Computed values

PtAu(10-10) surface (R-3m), 5.7 Å thick
functional: DFT (PBE)
density of electronic states g(E) within roughly 0.2 eV on either side of the Fermi level: 1.000 states/eV per atom

CaNi2Si2 (I4/mmm)
functional: DFT (PBEsol)
calculated energy band gap: 0.00 eV

RuNiAl2 (Fm-3m)
functional: rev-vdW-DF2
density of electronic states g(E) within roughly 0.4 eV on either side of the Fermi level: 0.379 states/eV per atom

TaVN (P4/nmm), (100) surface, 7.6 Å film
functional: PET-OMat-S (machine-learned potential)
γ_surf: 2.76 J m⁻²

MgMnGe (P4/nmm), (100) surface, 3.9 Å film
functional: RPBE
remark: doubtful: it includes the strain energy of another functional's geometry
γ_surf: 1.04 J m⁻²

GeSi2N4 (P21/m), (001) surface, 13.6 Å film
functional: RPBE+D3
electron affinity χ: 4.24 eV

Mg3ZnO4 (Cmmm), neutral Zn-on-Mg antisite (site 2 of 2), 32-atom cell, from the pure elements
functional: DFT (r2SCAN)
E_form: 2.88 eV

LiGaO2 (P4/mmm), (110) surface, 8.5 Å film
functional: RPBE+D3
electron affinity χ: 4.76 eV